Calculated properties

Formula & System & Theory & Remark & Result \\
\hline
vapor-phase abstraction reaction of Ti(CH$_3$)Cl$_3$ with hydrogen atoms producing Ti(CH$_2$)Cl$_3$ and H$_2$ & - & PBE0-D3(BJ)//ωB97X-D3(BJ) & the same calculation in ωB97M-V missed its lab check on activation energies & H(TS) − H(separated reactants) at 298 K on the doublet (S = 1/2) surface 16.0 kJ mol⁻¹ \\
insertion reaction RhH(CO)$_4$ + SiCl$_2$ → Rh(SiHCl$_2$)(CO)$_4$ in the gas phase & - & r2SCAN-D4//ωB97X-D3(BJ) & the same calculation in ωB97M-V missed its lab check on activation energies & enthalpy barrier at 298 K with respect to the free reactants on the singlet potential energy surface 36.7 kJ mol⁻¹ \\
gas-phase oxidative addition Rh(acac)(cod) + CH$_3$CH$_2$I → Rh(C$_2$H$_5$)(acac)(cod)I & acac: acetylacetonate, cod: 1,5-cyclooctadiene & r2SCAN-D4//ωB97X-D3(BJ) & the same calculation in ωB97M-V missed its lab check on activation energies; backside and radical paths weren't searched & enthalpy barrier at 298 K with respect to the free reactants on the singlet potential energy surface 108.2 kJ mol⁻¹ \\
the gas-phase oxygen transfer Mo(EtCp)2 + N2O → MoO(EtCp)2 + N2 & - & PW6B95-D3(BJ)//ωB97X-D3(BJ) & the same calculation in ωB97M-V missed its lab check on activation energies; a far lower saddle may exist & 298 K activation enthalpy for the triplet channel measured from the separated-reactant asymptote -10.4 kJ mol⁻¹ \\
gas-phase conversion of Al(C2H5)Cl2 to AlCl3 via protonolysis by HCl with release of C2H6 & - & PW6B95-D3(BJ)//ωB97X-D3(BJ) & the same calculation in ωB97M-V missed its lab check on activation energies & enthalpy barrier at 298 K with respect to the free reactants on the singlet potential energy surface 6.4 kJ mol⁻¹ \\
the gas-phase protolysis Si(CH3)2(NH2)2 + NH3 → Si(CH3)(NH2)3 + CH4 & - & PW6B95-D3(BJ)//ωB97X-D3(BJ) & the same calculation in ωB97M-V missed its lab check on activation energies & enthalpy barrier at 298 K with respect to the free reactants on the singlet potential energy surface 172.0 kJ mol⁻¹ \\
AlH(CH$_3$)$_2$(g) + CH$_3$C(O)OH(g) → AlH(CH$_3$C(O)O)(CH$_3$)(g) + CH$_4$(g) & - & ωB97M-V//ωB97X-D3(BJ) & this method missed its lab check on activation energies & enthalpy barrier at 298 K with respect to the free reactants on the singlet potential energy surface -82.5 kJ mol⁻¹ \\
gas-phase ligand exchange between SiHF$_3$ and BH$_3$ to form SiH$_2$F$_2$ and BH$_2$F & - & ωB97M-V//ωB97X-D3(BJ) & not checked against measurements & enthalpy barrier at 298 K with respect to the free reactants on the singlet potential energy surface 55.5 kJ mol⁻¹ \\
gas-phase ligand exchange between Pt(CH$_3$)$_2$F$_4$ and Al(CH$_3$)$_3$ to form Pt(CH$_3$)$_3$F$_3$ and Al(CH$_3$)$_2$F & - & ωB97M-V//ωB97X-D3(BJ) & not checked against measurements & enthalpy barrier at 298 K with respect to the free reactants on the singlet potential energy surface 36.5 kJ mol⁻¹ \\
vapor-phase abstraction reaction of Ta(CH$_3$O)$_5$ with hydrogen atoms producing Ta(CH$_3$O)$_4$(HCHO) and H$_2$ & - & r2SCAN-D4//ωB97X-D3(BJ) & the same calculation in ωB97M-V missed its lab check on activation energies & H(TS) − H(separated reactants) at 298 K on the doublet (S = 1/2) surface -9.6 kJ mol⁻¹ \\
homogeneous gas reaction in which RuCl4 oxidatively adds H2O to afford RuH(OH)Cl4 & - & PBE0-D3(BJ)//ωB97X-D3(BJ) & the same calculation in ωB97M-V missed its lab check on activation energies; the saddle lies below the product; a ground state's spin is unsure; spin-contaminated & 298 K activation enthalpy for the triplet channel measured from the separated-reactant asymptote 233.4 kJ mol⁻¹ \\
gas-phase ligand exchange WH2Cp2 + SiH2I2 → WHCp2I + SiH3I & - & r2SCAN-D4//ωB97X-D3(BJ) & not checked against measurements; part of the path wasn't followed, so the barrier may be higher & enthalpy barrier at 298 K with respect to the free reactants on the singlet potential energy surface 101.8 kJ mol⁻¹ \\
gas-phase ligand exchange between SiHCl(CH$_3$)$_2$ and Al(CH$_3$)$_3$ to form SiH(CH$_3$)$_3$ and Al(CH$_3$)$_2$Cl & - & CCSD(T)//ωB97X-D3(BJ) & not checked against measurements & enthalpy barrier at 298 K with respect to the free reactants on the singlet potential energy surface 84.9 kJ mol⁻¹ \\
gas-phase abstraction Ir(cod)Cp + CH3 → Ir(cyclo[CH2CH2CHCHCH2CHCHCH])Cp + CH4 & cod: 1,5-cyclooctadiene & ωB97M-V//ωB97X-D3(BJ) & this method missed its lab check on activation energies & H(TS) − H(separated reactants) at 298 K on the doublet (S = 1/2) surface 36.5 kJ mol⁻¹ \\
the gas-phase ligand exchange SiHBr3 + SiH4 → SiH2Br2 + SiH3Br & - & PBE0-D3(BJ)//ωB97X-D3(BJ) & not checked against measurements & enthalpy barrier at 298 K with respect to the free reactants on the singlet potential energy surface 167.1 kJ mol⁻¹ \\
gas-phase abstraction reaction of InCl$_3$ with GeH$_3$ to give InCl$_2$ and GeH$_3$Cl & - & PW6B95-D3(BJ)//ωB97X-D3(BJ) & the same calculation in ωB97M-V missed its lab check on activation energies & H(TS) − H(separated reactants) at 298 K on the doublet (S = 1/2) surface -18.1 kJ mol⁻¹ \\